Relaxed structures from a DFT study of an ordered monolayer of the amine C18H39N (R-NH2 → RNH2*, R = octadecyl) on bare Ag(111)

They can include metastable forms, forms that only their symmetry keeps from distorting, and reference structures, such as a clean host or a free molecule. Many lattices were held, and may come from another functional. Learned potentials proposed many of the starting structures, and made any amorphous part.

A slab (28 Ag, 36 C, 78 H and 2 N atoms), relaxed in rev-vdW-DF2 with the first 14 atoms held:
144
Lattice="-5.7651 -4.9927 0 1.4413 -7.4891 0 0 0 54" pbc="T T F"
Ag -4.324 -10.818 1
Ag -2.882 -8.321 1
Ag 0 -8.321 1
Ag -4.324 -5.825 1
Ag -1.441 -5.825 1
Ag -2.882 -3.328 1
Ag 0 -3.328 1
Ag -4.324 -9.153 3.354
Ag -1.441 -9.153 3.354
Ag -2.883 -6.657 3.354
Ag 0 -6.657 3.354
Ag -4.324 -4.161 3.354
Ag -1.441 -4.161 3.354
Ag 0 -1.664 3.354
Ag -2.909 -9.984 5.696
Ag -4.357 -7.485 5.681
Ag -1.471 -7.47 5.726
Ag 1.413 -7.472 5.682
Ag -2.898 -4.993 5.738
Ag -0.043 -4.992 5.745
Ag -1.468 -2.493 5.708
Ag -2.952 -8.311 8.034
Ag -4.408 -5.822 8.031
Ag -4.35 -10.815 8.085
Ag -0.031 -8.31 8.052
Ag -2.915 -3.319 8.06
Ag -0.028 -3.32 8.094
Ag -1.463 -5.842 8.186
H -1.415 -9.153 10.281
H -3.134 -5.972 10.389
N -2.164 -5.662 10.537
H -2.206 -4.636 10.61
N -1.605 -10.05 10.749
H -2.627 -10.144 10.791
H 0.429 -6.691 11.101
H -0.481 -3.118 11.257
H -1.841 -7.374 11.685
C -1.604 -6.296 11.738
H 0.169 -5.053 11.701
H -0.648 -1.426 11.71
C -0.096 -6.11 11.885
C -0.912 -2.452 12.029
C -2.427 -2.62 12.074
H -2.663 -3.605 12.512
H -2.098 -5.917 12.659
H -1.404 -9.358 12.778
H -4.076 -8.263 12.819
H -4.801 -4.538 12.797
H -3.584 -10.349 13.306
H -4.28 -6.583 13.324
C 0.363 -6.523 13.285
C -0.336 -2.764 13.409
C -3.901 -11.387 13.522
H 0.049 -7.564 13.486
C -4.591 -7.618 13.559
H -0.627 -3.795 13.688
H -0.171 -5.907 14.036
H -0.826 -2.113 14.16
H -2.107 -8.512 14.511
H -2.888 -4.805 14.507
C -3.494 -11.757 14.951
C -4.15 -7.986 14.977
H -2.314 -6.84 15.027
H -3.095 -3.128 15.01
H -4.481 -9.018 15.2
C -2.652 -7.873 15.232
H -5.274 -5.297 15.173
C -3.435 -4.158 15.221
H -4.04 -11.106 15.662
H -4.691 -7.343 15.699
H -0.233 -8.858 16.178
H -1.006 -5.124 16.158
C -3.031 -4.539 16.645
C -2.257 -8.266 16.653
H -0.387 -7.176 16.681
H -1.164 -3.441 16.658
H -2.62 -9.29 16.866
C -0.752 -8.197 16.9
H -3.39 -5.561 16.869
C -1.523 -4.463 16.882
H -2.778 -7.61 17.376
H -3.55 -3.877 17.366
H 0.912 -5.452 17.812
H 0.226 -1.705 17.839
H -4.996 -8.758 18.305
C -0.351 -8.587 18.321
H -5.681 -5.012 18.337
C -1.107 -4.848 18.302
H -1.472 -5.867 18.529
C 0.403 -4.784 18.534
H -2.162 -2.116 18.542
C -0.286 -1.038 18.561
H -0.864 -7.921 19.043
H -1.616 -4.182 19.026
H -2.933 -10.774 19.476
H -3.631 -7.03 19.506
H -3.07 -9.086 19.966
H -3.769 -5.343 19.998
C 0.813 -5.166 19.955
C 0.116 -1.423 19.982
C -3.443 -10.102 20.194
C -4.142 -6.359 20.224
H 0.442 -6.183 20.184
H -0.257 -2.44 20.208
H 0.305 -4.496 20.676
H -0.395 -0.754 20.702
H -1.729 -7.371 21.183
H -2.468 -3.624 21.153
C -3.044 -10.485 21.619
H -1.155 -9.425 21.645
C -3.745 -6.742 21.648
H -1.857 -5.683 21.672
H -3.424 -11.498 21.846
H -4.126 -7.756 21.875
C -2.239 -6.696 21.898
C -2.978 -2.949 21.869
H -3.552 -9.81 22.334
H -4.255 -6.067 22.363
H -0.58 -3.991 22.836
H 0.158 -7.735 22.865
C -1.851 -7.083 23.324
C -2.59 -3.339 23.295
H -0.688 -2.302 23.328
H 0.05 -6.045 23.355
H -2.24 -8.094 23.546
H -2.979 -4.35 23.516
C -0.345 -7.053 23.58
C -1.083 -3.31 23.551
H -1.654 -10.152 24.012
H -2.358 -6.407 24.04
H -4.453 -9.385 24.498
H -5.155 -5.633 24.524
C 0.037 -7.449 25.006
C -0.701 -3.706 24.977
H -3.784 -11.448 25.109
H -4.521 -7.709 25.078
C -4.956 -8.712 25.212
H -0.382 -8.447 25.226
C -5.659 -4.963 25.241
H -1.123 -4.704 25.197
H -0.446 -6.757 25.721
H -1.182 -3.014 25.692
H -4.703 -9.054 26.229
H -5.405 -5.307 26.256
